DFT results

At the r2SCAN+rVV10 level, C18H12AuS12 (P-1) shows an elastic constant (C24) of -1.0 GPa, an elastic constant (C25) of -1.2 GPa, an elastic constant (C26) of -0.1 GPa, an elastic constant (C34) of 16.6 GPa, an elastic constant (C35) of -8.2 GPa and an elastic constant (C36) of -3.7 GPa.
At the r2SCAN meta-GGA level, BiIrMg3 (Pmma) shows an absorption of a small sphere in water (400 to 700 nm) of 17 μm²/μm³ and an absorption of a small sphere in water (700 to 1350 nm) of 6.6 μm²/μm³.
At the r2SCAN meta-GGA level, Pt3NiY2Si4 (P-4m2) shows an elastic constant (C11) of 239 GPa, an elastic constant (C12) of 93.9 GPa, an elastic constant (C13) of 142 GPa, an elastic constant (C33) of 235 GPa, an elastic constant (C44) of 72.0 GPa and an elastic constant (C66) of 35.5 GPa.
According to r2SCAN meta-GGA, MgK4H6 (P4/mnc) has a field gradient Vzz (K) of -3.32 ×10²¹ V/m², a field gradient's asymmetry (K) of 0.17, a quadrupole coupling size (K) of 4.84 MHz, a highest NQR line (K) of 2.43 MHz, a field gradient Vzz (Mg) of -1.62 ×10²¹ V/m² and a field gradient's asymmetry (Mg) of 0.00.
According to r2SCAN meta-GGA, CrMnTlS3 (P21/m) has a calculated band gap of 1.0 eV.
At the r2SCAN meta-GGA level, SrB12H12 (P31c) shows a volume of 10 Å³/atom.
According to r2SCAN meta-GGA, HfYGe4 (Amm2) has a field gradient Vzz (Y) of 1.84 ×10²¹ V/m², a field gradient's asymmetry (Y) of 0.91, a field gradient Vzz (Hf) of 4.20 ×10²¹ V/m², a field gradient's asymmetry (Hf) of 0.03, a quadrupole coupling size (Hf) of 342 MHz and a highest NQR line (Hf) of 73.3 MHz.
According to r2SCAN meta-GGA, ordered HfPdAuIn0.5Al0.5 (P-4m2) has a colour CIELAB (L*) of 72, a colour CIELAB (a*) of 4, a colour CIELAB (b*) of 5 and a colour CIELAB (C*) of 6.
According to r2SCAN+rVV10, C5H4CuN2O4 (P21/c) has a bulk modulus of 28 GPa.
According to r2SCAN+U, Fe2BiBa3O9 (P-3m1) has a field gradient Vzz (Bi) of -0.96 ×10²¹ V/m², a field gradient's asymmetry (Bi) of 0.00, a quadrupole coupling size (Bi) of 9.83 MHz, a highest NQR line (Bi) of 1.64 MHz, a field gradient Vzz (Fe) of 0.05 ×10²¹ V/m² and a field gradient's asymmetry (Fe) of 0.00.
According to HSE06 hybrid DFT, SnY6Te5 (C2/m) has a calculated band gap of 0.0 eV.
At the r2SCAN meta-GGA level, PtIr3Ge6 (R3) shows a volume of 18 Å³/atom.
At the r2SCAN meta-GGA level, ZnSrAsH (P3m1) shows a distance to the next valence band of 0.12 eV.
According to r2SCAN meta-GGA, Ir2DySi2 (I4/mmm) has an electrons per atom (filled shells, Dy 5d) of 2.2, a band centre from the Fermi level (filled shells, Dy 5d) of -3.32 eV, an electrons per atom (filled shells, Ir 5d) of 8.1, a band centre from the Fermi level (filled shells, Ir 5d) of -3.87 eV, an electrons per atom (filled shells, Si 3p) of 2.8 and a band centre from the Fermi level (filled shells, Si 3p) of -4.71 eV.
According to r2SCAN shifted to the HSE06 gap, MnCa4N4 (P-1) has a refractive index at long wavelengths of 2.65, an electronic permittivity of 7.02, a refractive index at 589 nm of 3.01, a birefringence at long wavelengths of 0.272, a birefringence at 589 nm of 0.672 and an onset of direct absorption at 1 per μm of 1.43 eV.
At the r2SCAN meta-GGA level, In2Ag2Ca2Ba (R-3m) shows a quadrupole coupling size (Ca) of 0.428 MHz, a highest NQR line (Ca) of 0.092 MHz, a field gradient Vzz (Ag) of 9.25 ×10²¹ V/m², a field gradient's asymmetry (Ag) of 0.00, a field gradient Vzz (In) of -1.02 ×10²¹ V/m² and a field gradient's asymmetry (In) of 0.00.